{"formula": "Mo(C6H6)2 adsorbed on the Mo(110) surface precovered with 4.6 × 10^14 H atoms/cm²", "case": "1.75 nm² cell", "xc": "rev-vdW-DF2", "shortest C-Mo distance (adsorbate C, surface Mo) [Å]": 2.27, "maximum Mo-C bond length within the adsorbate [Å]": 2.50, "longest C-C bond length in the adsorbate [Å]": 1.49}